Computed values

AlI2 adsorbed on Al/Ir-terminated IrAl(110) by rev-vdW-DF2 (remark: some starts fell apart, so it may be short-lived) => closest Al(ads)–Ir(surf) contact 2.35 Å, shortest Al_ads–Al_surf distance 3.10 Å, closest I(ads)–Ir(surf) contact 2.77 Å, r_max(Al–I), adsorbate-internal bonds 2.80 Å
AlH(acac) on Ir(111), acac: acetylacetonate by rev-vdW-DF2 => closest Al(ads)–Ir(surf) contact 2.46 Å, closest H(ads)–Ir(surf) contact 1.64 Å, longest C-C bond length in the adsorbate 1.49 Å, Al–O bond length in the adsorbate 1.82 Å, C–O bond length in the adsorbate 1.30 Å, Al–H bond length in the adsorbate 2.02 Å